DFT results

Compound  Case  Functional  Remark  Result
hexagonal La2O3  substitutional nitrogen impurity at the oxygen site, net magnetization 0 μB (q = +7), 1 μB (q = +6), metastable geometry for q = +7  r2SCAN  it has rearranged away from the named sites; one charge is never the lowest (negative U); an unsure charge correction; one charge would lose its carrier to a band; the host also self-traps holes; such energies were too low in their lab check  E_abs for hole photoemission to the valence band from q = +7 (vertical) 0.72 eV
monoclinic HfO2  complex of a substitutional strontium impurity at the hafnium site and a vacant oxygen site, 3-coordinate O site, mean O–Hf bond length 2.08 Å, spin-only moments 0 μB (charge +2) and 1 μB (charge +1), charge +2 in a higher-lying local minimum  HSE06  may be a broken-symmetry spin state; one charge is never the lowest (negative U); the host also self-traps holes; such energies were too low in their lab check  E_abs for hole photoemission to the valence band from q = +2 (vertical) 1.54 eV
anatase TiO2  substitutional vanadium impurity at the titanium site, net magnetization 1 μB (q = +2), 0 μB (q = +1)  HSE06  the same atoms are lower as another defect; the host also self-traps holes; such energies were too low in their lab check  E_abs for hole photoemission to the valence band from q = +2 (vertical) 2.14 eV